DFT results

According to rev-vdW-DF2, MoO2Br2* → MoO2Br* + Br* on H-precovered, Si-terminated tetragonal MoSi2(112) (7.3 H/nm²) (A = 1.24 nm²) (remark: the saddle has no imaginary mode on a rigid slab; the surface itself rearranges; the layer rearranges into a higher form than its reference, and a lower one may exist) has a Mo-Br distance in the transition state (breaking bond) of 3.90 Å, a net Bader charge on the adsorbate in the transition state of -3.15 e and a zero-point correction to the forward barrier of -0.01 eV.